DFT results

Task: estimate the PBEsol result for chalcopyrite ZnGeP2 (I-42d) (remark: doubtful).
Answer: mean electronic relative permittivity 12.19 and long-wavelength refractive index (mean over directions) 3.492
In the lab, it shows an electronic permittivity of 10.07 (chalcopyrite) and a refractive index of 3.09 (chalcopyrite).

Q: What does vdW-DF2 give for RuCoNi (P21/m) (+1.5% biaxial strain in the (100) plane)?
A: The density of states within about 0.2 eV of the Fermi level is 1.439 states/eV per atom, the spin polarisation near the Fermi level is -15.69 % and the largest spin moment on one atom is 1.188 μB.

Task: estimate the rVV10 result for h-BN (P6<sub>3</sub>/mmc) (biaxially strained by -2% in the (0001) plane).
Answer: electron effective mass 0.55 electron masses

Q: What does MACE-MPA-0 (machine-learned potential) give for NbMoSi4 (Cmme)?
A: The formation energy is -0.5 eV per atom.